Q: What does HISS give for the (100) surface of BaMgGa3 [I-4m2] (11.3 Å film)?
A: The computed band gap is 0.00 eV.

Task: estimate the DFT-r2SCAN result for Eu2CN2Cl2(010) surface [C2/m] (10.3 Å thick layer).
Answer: computed band gap 0.73 eV

Task: estimate the DFT-r2SCAN result for LaAu2AgAl2 [P-3m1].
Answer: computed band gap 0.00 eV

Task: estimate the DFT-PBEsol result for a thin (111)-oriented layer of TaRh3 (about 11 Å thick, with palladium in place of the outermost rhodium).
Answer: computed band gap 0.00 eV